Calculated properties

Task: estimate the DFT-HSE06 result for the (Sr(Hf) + Ta(Hf)) complex in hafnia [Pca2_1] (charge -2, spin 1/2, about C1 symmetry, nucleus: Ta with 7 O at 1.90 to 2.30 Å, part of the defect and with the most spin) (remark: transition-metal guests' couplings missed their lab check; the electron may be partly the host's own; the orbital term is left out, and may be large; the isotropic part lacks core polarization; in a test radical the isotropic part was over 25% off the all-electron value).
Answer: anisotropic hf constant b(¹⁸¹Ta) (defined by A∥ = a + 2b) -74.4 MHz